DFT results

[rVV10] TaSe2H (Cm, No. 8): second-order elastic constant C44 = 11.54 GPa, ν_VRH = 0.257
[MEAM (force field)] Pt3Ni4 (R-3m, No. 166): second-order elastic constant C44 = 66.33 GPa, ν_VRH = 0.352, longitudinal sound velocity vl (polycrystalline) = 4.666 km/s, vt (polycrystal) = 2.228 km/s, θD from elastic constants = 317.0 K
[PET-OMat-S (machine-learned potential)] Co6Ni7Cu (P3m1, No. 156): second-order elastic constant C44 = 67.89 GPa, ν_VRH = 0.294
[PET-OMat-S (machine-learned potential)] CrTiZrN3 (I4mm, No. 107): second-order elastic constant C44 = 91.54 GPa, ν_VRH = 0.267, longitudinal sound velocity vl (polycrystalline) = 7.935 km/s, vt (polycrystal) = 4.472 km/s, θD from elastic constants = 678.3 K